Task: estimate the r²SCAN+rVV10 result for In₆Br₅Cl (No. 71).
Answer: electron effective mass 0.18 m_e

Task: estimate the r²SCAN+rVV10 result for PbMo₂O₅(SeO₃)₂ (No. 2).
Answer: elastic constant (C44) 31.4 GPa, elastic constant (C55) 22.0 GPa, elastic constant (C66) 23.9 GPa, elastic constant (C14) 4.6 GPa, elastic constant (C15) 9.9 GPa and elastic constant (C16) 10.7 GPa

Q: What does r²SCAN+U give for CoAlTeO₆ (No. 15)?
A: The electron effective mass is 9.40 m_e.

Task: estimate the DFT-r2SCAN result for CaMg₃₀HfO₃₂ (No. 123).
Answer: mean Bader charge (Ca) 1.46 e, mean Bader charge (Mg) 1.74 e, mean Bader charge (Hf) 1.79 e and mean Bader charge (O) -1.73 e

Q: What does r²SCAN+rVV10 give for Li2Ge3I8 (C2/m)?
A: The mean Bader charge (Li) is 0.90 e, the mean Bader charge (Ge) is 0.76 e and the mean Bader charge (I) is -0.51 e.

Q: What does DFT-r2SCAN give for BiRh₂Se₂ (No. 11)?
A: The resistivity times mean free path along worst axis is 43.2 ×10⁻¹⁶ Ω m².

Q: What does DFT-r2SCAN give for antimony-121 Mössbauer spectra of Pt₂SnSb (No. 187)?
A: The isomer shift against InSb (Sb) is -0.29 mm/s, the quadrupole coupling (Sb) is -1.25 mm/s, the field gradient Vzz (Sb) is 2.86 ×10²¹ V/m² and the field gradient's asymmetry (Sb) is 0.00.

Q: What does DFT-r2SCAN give for CsBaRhF₆ (No. 216)?
A: The mean Bader charge (Cs) is 0.92 e, the mean Bader charge (Ba) is 1.78 e, the mean Bader charge (Rh) is 1.59 e and the mean Bader charge (F) is -0.71 e.

Q: What does DFT-r2SCAN give for Mg₂Co₅ZnB₂ (No. 127)?
A: The magnetisation is 0.12 T and the spin polarisation at Fermi level is -4 %.

Q: What does r²SCAN+U+rVV10 give for molysite (FeCl₃) (No. 148)?
A: The electron effective mass is 12.00 m_e.

Q: What does DFT-r2SCAN give for LaHfN₂ (No. 166)?
A: The field gradient Vzz (La) is -24.1 ×10²¹ V/m², the field gradient's asymmetry (La) is 0.00, the quadrupole coupling size (La) is 120 MHz, the highest NQR line (La) is 25.7 MHz, the field gradient Vzz (Hf) is 7.97 ×10²¹ V/m² and the field gradient's asymmetry (Hf) is 0.00.

Q: What does DFT-r2SCAN give for ZrFeCoSn (No. 216)?
A: The electrons per atom (filled shells, Zr 4d) is 3.3, the band centre from the Fermi level (filled shells, Zr 4d) is -2.55 eV, the electrons per atom (filled shells, Fe 3d) is 7.0, the band centre from the Fermi level (filled shells, Fe 3d) is -1.75 eV, the electrons per atom (filled shells, Co 3d) is 7.9 and the band centre from the Fermi level (filled shells, Co 3d) is -2.25 eV.

Task: estimate the DFT-r2SCAN result for YSc₂Ni (No. 62).
Answer: mean Bader basin volume (Y) 20.3 Å³, mean Bader basin volume (Sc) 18.9 Å³ and mean Bader basin volume (Ni) 32.1 Å³

Task: estimate the r²SCAN+rVV10 result for Ba₂Po₃ (No. 2).
Answer: field gradient Vzz (Ba) 6.02 ×10²¹ V/m², field gradient's asymmetry (Ba) 0.10, quadrupole coupling size (Ba) 34.3 MHz and highest NQR line (Ba) 17.2 MHz

Task: estimate the r²SCAN+U result for Na₂NpF₆ (No. 150).
Answer: electrons per atom (filled shells, Np 6d) 1.2, band centre from the valence band top (filled shells, Np 6d) -4.26 eV, electrons per atom (filled shells, Np 5f) 3.5, band centre from the valence band top (filled shells, Np 5f) -0.70 eV, electrons per atom (filled shells, F 2p) 5.6 and band centre from the valence band top (filled shells, F 2p) -3.06 eV

Q: What does r²SCAN+rVV10 shifted to the HSE06 gap give for BiF₃ (No. 44)?
A: The onset of direct absorption at 1 per μm is 7.05 eV, the calculated onset above band gap is 0.47 eV, the onset of direct absorption at 10 per μm is 7.10 eV, the direct absorption at 589 nm is 0.00 per μm and the efficiency of an ideal solar cell 0.5 μm thick by direct absorption is 0.0 %.